The ligand transfer O* + SO2Cl2 → O-SO2Cl* + Cl*, which hands Cl to a top Si atom (originally bonded to 4 O) on a-SiO2 with 1.4 free OH/nm² (1.45 nm² slab cell) was studied in ωB97M-V//r²SCAN+rVV10 with a CCSD(T) cluster correction (remark: not checked against measurements; one patch of a glass that a learned potential made; the site is in a strained three-membered ring; the surface is metastable, as it has a lower form), where its activation barrier (from the adsorbed state) equals 2.62 eV, its transition-state energy (relative to the separated reactants) equals 1.94 eV, its reverse barrier equals 3.52 eV and its overall barrier (largest rise from any state to a later one) equals 2.62 eV.
Within r²SCAN+rVV10, the etch step (*Ge)2(*SiH)SiH + H2O2(g) → (*Ge)(*SiH)SiH(OH) + *Ge(OH) (H2O2 breaking the Si-Ge back bond; Ge in place of two of the site's Si neighbours) on (2×1) Si(100) with H on every dimer atom, one each (1.18 nm² slab cell) (remark: this method missed its lab check on barriers; a lower path may exist; a structure isn't fully relaxed) is found to have an activation barrier (from the adsorbed state) of 0.94 eV, a transition-state energy (relative to the separated reactants) of 0.64 eV, a reverse barrier of 4.13 eV and an overall barrier (largest rise from any state to a later one) of 0.94 eV.